Simulation summary

According to DFT-PBEsol, AgCr4MnSe8 [F-43m, No. 216] (ε_biax = -2.4% in the (001) plane, all other strains zero) has a net magnetization of 1.14 μ_B/atom.
According to MS1, VN4 [P-1, No. 2] (remark: not the ground state) has a net magnetization of 0.45 μ_B/atom.
At the HSE06+D3 level, C4H8CuN2O4 [P21/c, No. 14] shows a net magnetization of 0.05 μ_B/atom.
At the DFT-PBEsol level, MgCo4Zn3 [P4/mmm, No. 123] shows a net magnetization of 0.57 μ_B/atom.
At the HSE12s level, PuIn3 [Pm-3m] (remark: not the ground state; doubtful) shows a net magnetization of 1.33 μ_B/atom.
At the DFT-HSE06 level, SrFeAl2 [Cmcm, No. 63] (remark: not the ground state) shows a net magnetization of 0.71 μ_B/atom.
At the DFT-PBEsol level, SmZn5 [P6/mmm] shows a net magnetization of 0.97 μ_B/atom.
According to PBEsol+SOC, Fe2Pd3Ni3 [Pm] has a net magnetization of 1.05 μ_B/atom.
At the DFT-PBEsol level, Ti2WCo3AlGe2 [Pm, No. 6] shows a net magnetization of 0.05 μ_B/atom.
According to DFT-PBEsol, CsRbRhCl4Br2 [I-4m2, No. 119] has a net magnetization of 0.11 μ_B/atom.
According to BEEF-vdW, Fe5Co2Ni [I4/mmm] (-1% biaxial strain in the (001) plane) has a net magnetization of 2.18 μ_B/atom.
According to BEEF-vdW, Ti6IrCo [I4/mmm, No. 139] has a net magnetization of 0.11 μ_B/atom.
At the DFT-r2SCAN level, SmSeF [P4/nmm, No. 129] (at the lattice parameters of SmSF) shows a net magnetization of 1.68 μ_B/atom.
According to DFT-r2SCAN, RuAg6Pd2 [Immm] (remark: doubtful) has a net magnetization of 0.27 μ_B/atom.
According to DFT-PBEsol, CrV2CN2 [Fmmm, No. 69] has a net magnetization of 0.00 μ_B/atom.
At the DFT (LDA) level, U2Ni3Al [P63/mmc, No. 194] (uniaxial strain ε = +2.4% along [11-20]) shows a net magnetization of 0.25 μ_B/atom.